Simulation summary

monoclinic IGZO [P2/m, #10], H interstitial complexed with Li incorporated on the Zn sublattice, ordered cation arrangement, net magnetization 1 μB (q = +1), 0 μB (q = 0)
functional: HSE06 hybrid DFT
total mass-weighted distortion ΔQ (+1/0): 2.62 amu^½ Å
peak atomic displacement for the +1/0 charge-state pair: 0.14 Å

wurtzite AlN with Ca on 16.7% of the cation sites and Hf on 16.7% of the cation sites, (0001) film at -2% biaxial strain, one quasi-random Al32Ca8Hf8N48 cell
functional: DFT (PBEsol)
remark: the same calculation in r2SCAN+rVV10 missed its lab check
high-frequency dielectric constant perpendicular to the c axis: 5.42
ion-clamped dielectric constant parallel to c: 5.62

(0001)-oriented α-Al2O3 with a hydroxylated surface (15.3 bridging OH sites/nm²), band of the O-H stretch of hydrogen-bonded OH bonded to two Al and Mo (the higher in wavenumber of 2 such; one mode per cell) at the reacting site after the step O-H* + MoOCl4 → O-MoOCl3* + HCl, slab model with a cell area of 1.4 nm²
functional: rev-vdW-DF2
remark: the product may have lower forms
mean length of the bonds involved in the stretch: 0.986 Å

Ge-doped GaN (P63mc, 1.39% of N sites substituted, 6.1×10²⁰ cm⁻³), periodic neutral impurities, r2SCAN lattice of the undoped host, spin-orbit coupling neglected
functional: r2SCAN meta-GGA
remark: not checked against measurements
calculated change in Eg with doping (host-like valence edge to host-like conduction edge): 0.115 eV

gas-phase ion-pair formation e⁻ + SeH(SiMe3) → SeH⁻ + SiMe3⁺ + e⁻
functional: ωB97M-V//ωB97X-D3(BJ)
remark: not checked against measurements
Eth (thermochemical, 0 K): 7.53 eV

Pt3 cluster adsorbed on the bare theta-TaN(0001) surface with Ta termination, minimum-energy configuration found, non-reacted with the surface
functional: DFT (PBEsol)
remark: the same calculation in r2SCAN+rVV10 missed its lab check; the program warned about an electronic state
cluster binding energy per atom with respect to atoms in vacuum (> 0 if bound): 7.71 eV

bare W(110) surface, reaction Hf(NMe2)4 → C8H23HfN4* + H* (by C-H scission; Hf(NMe2)4 = tetrakis(dimethylamido)hafnium) at a full inhibitor layer of butanethiol (bound by BuSH → C4H9* + S* + ½ H2; 2.7 per nm²), less one molecule per cell,, lateral cell area 1.48 nm², under 10 Pa of gas
functional: transition-state theory on r2SCAN+rVV10
remark: not checked against measurements; an unconfirmed saddle; assumes that the H is carried off; with estimated vibrations
log10(net TOF / s⁻¹) at 150 °C, without competing reactions: 1.8
log10(net TOF / s⁻¹) at 250 °C, without competing reactions: 0.2
log10(net TOF / s⁻¹) at 350 °C, without competing reactions: -0.9

amorphous HfO2 with 6.7×10¹⁴ F atoms/cm², reaction Hf* + 4 F* + 4 HI(g) → Hf vacancy + HfI4(g) + 4 HF(g) at a top Hf atom (originally bonded to 5 F and 1 O), in-plane supercell area: 1.19 nm2
functional: rev-vdW-DF2//r2SCAN+rVV10
remark: r2SCAN+rVV10 missed its lab check on which materials etch; one patch of a glass that a learned potential made; the surface is metastable, as it has a lower form
net reaction energy per atom removed: 4.83 eV